Simulation summary

Crystal	Symmetry	Theory	Result
AsN₄S₄F₅	P2₁/m	r2SCAN+rVV10	electron density of states mass 2.5 m_e; effective density of conduction states at 300 K 9.7e+19 per cm³; distance to the next conduction band 0.07 eV; hole mass 3.1 m_e; hole density of states mass 3.9 m_e; effective density of valence states at 300 K 1.9e+20 per cm³
RaV₂P₄O₁₄	P-1	r2SCAN+U	electron density of states mass 12 m_e; effective density of conduction states at 300 K 1.1e+21 per cm³; distance to the next conduction band of its spin 0.00 eV; distance to the conduction bottom of the other spin 1.27 eV; hole mass 4.8 m_e; hole density of states mass 4.6 m_e